DFT results

1. La-Ru-Ag compound La4RuAg (space group F-43m): r2SCAN+rVV10 G 10 GPa, E-modulus 28 GPa
2. Ca3Ni4V(SO4)8 (space group C2/m): r2SCAN+U G 44 GPa, E-modulus 110 GPa
3. Gd3Ga5O12 garnet: r²SCAN G 87 GPa, E-modulus 223 GPa; vs observed: shear modulus 88 GPa (garnet, single crystal, average from measured elastic constants, Brillouin scattering), Young's modulus 225 GPa (garnet, single crystal, average from measured elastic constants, Brillouin scattering)
4. NiAs-type PtSn (space group P63/mmc): r2SCAN+rVV10 G 50 GPa, E-modulus 136 GPa
5. Rb2PtAs2 (space group Cmcm): r2SCAN+rVV10 G 12 GPa, E-modulus 31 GPa
6. CaNi5Si3 (space group Pnma): PBEsol G 64 GPa, E-modulus 170 GPa
7. Ti3CSb (space group Cmcm): r²SCAN G 74 GPa, E-modulus 190 GPa
8. HfTiN (hafnium titanium nitride) (space group Cmmm): r²SCAN G 114 GPa, E-modulus 289 GPa
9. In2Se3 (indium selenide) (space group P-3m1): r2SCAN+rVV10 G 18 GPa, E-modulus 46 GPa
10. Cu-Al compound CuAl5 (space group P4/mmm): r²SCAN G 41 GPa, E-modulus 110 GPa
11. Li-Zr-Pd compound LiZrPd6 (space group P4/mmm): r²SCAN G 49 GPa, E-modulus 133 GPa
12. Zr6ON5 (space group C2/m): r²SCAN G 138 GPa, E-modulus 349 GPa